Simulation summary

r²SCAN run on Zr₄InGe₇ (zirconium indium germanide) (I4̄m2, #119) finished: bare intraband plasma frequency ħω_p = 2.81 eV, lowest principal unscreened plasma frequency = 1.86 eV, lowest plasmon energy ħω_pl = 17.15 eV, solar absorptance at zero transmittance = 42 %, visible light transmittance of a 10 nm film = 15 %, spectral extent of optical hyperbolicity = 0.00 eV